Crystal; Symmetry; Case; Functional; Remark; Result
PtCl₂Br₂; P2/m; -; HSE06+D3(BJ); doubtful; calculated E_g^dir 1.910 eV
C₃BrN; P2₁/m; pressure: 3 GPa; PET-MAD-S 1.6+D3(BJ) (machine-learned potential); -; V/N 15.6 Å³ per atom